Calculated properties

Zr<sub>2</sub>GaGe (space group P2<sub>1</sub>/m) by r2SCAN -> occupation n_4s per Ge atom 1.2, centre of gravity of the occupied Ge 4s states with respect to the Fermi energy -9.17 eV, occupation n_4p per Ge atom 2.9, centre of gravity of the occupied Ge 4p states with respect to the Fermi energy -3.20 eV